Compound  Space group  Case  Theory  Remark  Result
amorphous In-Ga-Zn oxide (In:Ga:Zn = 1:4:1)  -  Ga atom (with a share of the trapped electrons; neighbours O at 1.86, 1.89 and 1.97 Å; nearest metal In at 2.77 Å; 1.41 Å from the defect) at an O vacancy holding one H (charge -1; as H on metal; the missing O was bonded to 1 In and 2 Ga; nearest metals Ga at 1.4 Å, In at 1.9 Å, Ga at 2.1 Å, In at 3.4 Å and Ga at 3.5 Å)  DFT (r2SCAN)  such values missed their lab check; a learned potential made the glass; metals trap two of the electrons, and in HSE06 such forms are almost never as stable as charge +1  quadrupole coupling C_Q of ⁷¹Ga -17.8 MHz; field-gradient asymmetry η 0.75
Al (aluminum)  Fm$\bar{3}$m, no. 225  pair of substitutional ruthenium (replacing aluminum) and interstitial oxygen atoms, 108-site supercell  RPBE on rescaled r²SCAN geometries  not checked against measurements; takes r2SCAN's k-mesh correction, which is too large for this functional; may not be converged with the k-mesh  binding energy (of the most stable configuration found, positive if they attract) 0.069 eV